With ωB97M-V//ωB97X-D3(BJ), we obtain for the gas-phase dissociation S(OH)(OiPr)⁺ → S(OH)⁺ + OiPr (remark: not checked against measurements) a fragmentation energy at 0 K of 4.15 eV.